First-principles data

r2SCAN+rVV10 run on RbAgO2 [Cmcm], (100) facet, slab thickness = 4.6 Å finished: E_vac − E_VBM = 3.64 eV
optPBE-vdW run on Zn2SiO4 [P-3m1] finished: enthalpy of formation = -2.07 eV per atom [experiment: Zn2SiO4 (willemite, R-3): formation enthalpy = -1584 kJ/mol (298 K)]
r2SCAN run on PtIn5 [I4/mcm], (100) surface, 10.5 Å film finished: surface energy σ = 0.59 J/m^2
mBEEF run on AlGeTe3, neutral Te monovacancy in a sheet, 40 atoms per supercell finished: E_vac − E_VBM = 5.74 eV
HSE06 run on La8CuSn2 [P-1], (010) facet, slab thickness = 19.3 Å (remark: doubtful: it includes the strain energy of another functional's geometry) finished: surface energy σ = 0.89 J/m^2
r2SCAN+D3(BJ) run on ZnTiO3 [P-1] finished: enthalpy of formation = -2.52 eV per atom [experiment: ZnTiO3 (R-3): formation enthalpy = -309.1 kcal/mol (298 K)]
PBEsol run on Nb2CuCS2 [P3m1], (11-20) surface, 8.3 Å film finished: near-Fermi-level density of states (DOS, window half-width ≈ 0.2 eV) = 0.405 states/eV per atom
r2SCAN run on Nb2C [Pnma] finished: near-Fermi-level density of states (DOS, window half-width ≈ 0.4 eV) = 0.366 states/eV per atom
r2SCAN run on LaCuNiGe2 [I-4m2] finished: volume = 17.6 A^3/atom
r2SCAN run on AgCu2PS4 [Pmn2_1], Ag-site Mn, 1-in-4 replacement finished: lattice constant a = 7.573 angstrom, b-axis length = 6.307 angstrom, cell length c = 6.156 angstrom, average bond length at the dopant site (4 nearest neighbors) = 2.388 angstrom, change in cell volume per atom = -0.474 %
PBEsol run on Ba5Sb3 [P6_3/mcm], neutral Ba monovacancy (14-fold site), 32 atoms per supercell finished: near-Fermi-level density of states (DOS, window half-width ≈ 0.4 eV) = 0.441 states/eV per atom
MS-B86bl run on Sc4TiAl3 [P4/mmm], neutral Sc vacancy, 32-atom cell, from the pure elements (remark: doubtful: it includes the strain energy of another functional's geometry) finished: E_f = 2.18 eV
Hartree-Fock run on Ga6P3As2Sb [Pm], neutral P vacancy (site 2 of 3), 24-atom cell (remark: doubtful) finished: cell spin magnetic moment = 0.000 Bohr magnetons, largest on-site spin moment = 0.098 Bohr magnetons
r2SCAN run on Li3AgLu4Te8 [P-3m1] finished: calculated band gap E_g = 1.22 eV
PBEsol run on Ti4CuSi4 [C2/m], (010) facet, slab thickness = 7.2 Å finished: near-Fermi-level density of states (DOS, window half-width ≈ 0.2 eV) = 0.972 states/eV per atom
HISS+SOC run on Li2BaGeO4 [I-42m], (100) surface, 8.1 Å film finished: electron affinity χ = 2.43 eV